DFT results

Crystal & Space group & Case & Method & Energy of formation [eV per atom] & measured \\
\hline
SrPd$_{2}$Al & Pmmn & - & r2SCAN & -0.79 & - \\
Ga$_{11}$Si$_{36}$BC$_{36}$N$_{12}$ & Cm & - & r2SCAN & -0.39 & - \\
Tm$_{5}$MgIn$_{3}$ & P6$_{3}$/mcm & - & r2SCAN & -0.47 & - \\
lanthanum monobismuthide (LaBi) & Fm$\bar{3}$m & - & PBEsol & -1.06 & formation enthalpy -53 kcal/mol (NaCl type) \\
La$_{3}$Rh$_{4}$Ge$_{4}$ & Immm & - & r2SCAN & -0.99 & - \\
Y$_{6}$Sb$_{5}$Te & C2/m & - & r²SCAN+rVV10 & -1.47 & - \\
SrMg$_{2}$Ga$_{2}$N$_{4}$ & Cm & - & r2SCAN & -0.83 & - \\
Ag$_{8}$Al$_{3}$ & C2/m & - & r2SCAN & -0.03 & - \\
La6In2O & Fm-3m & - & r2SCAN & -0.97 & - \\
Er$_{3}$GaS$_{6}$ & Cmc2$_{1}$ & - & r2SCAN & -2.01 & - \\
MgHg4In2Te8 & I-4m2 & - & r²SCAN+rVV10 & -0.38 & - \\
Cu$_{5}$Au$_{6}$ & Immm & - & r2SCAN & -0.02 & - \\
wurtzite-derived Mg$_{2}$SbN$_{3}$ & Cmc2$_{1}$ & - & HSE06 & -0.39 & - \\
marcasite-type iron diphosphide & - & - & r2SCAN & -0.43 & formation enthalpy -46 kcal/mol (298 K) \\
Ca7Mg24BeO32 & Cm & - & r²SCAN0 & -2.94 & - \\
Mg2CdWO6 & P21 & - & r2SCAN & -2.39 & - \\
Zr$_{19}$C$_{18}$O & R$\bar{3}$ & - & r2SCAN & -1.13 & - \\
Y2NiGa & P21/m & - & r²SCAN+rVV10 & -0.53 & - \\
CuAl(SO4)2 & C2/m & - & r²SCANh & -1.73 & - \\
Mo27C & I4/mmm & no spin & r2SCAN & 0.06 & - \\
Ga$_{7}$Al$_{24}$SbN$_{32}$ & Cm & - & r²SCANh & -1.32 & - \\
Y$_{2}$AlGe & Amm2 & - & r2SCAN & -0.80 & - \\
ZnSnSbP & Cc & - & r2SCAN & -0.17 & - \\
LiBiSn$_{3}$Te$_{5}$ & R3m & - & r²SCAN+rVV10 & -0.41 & - \\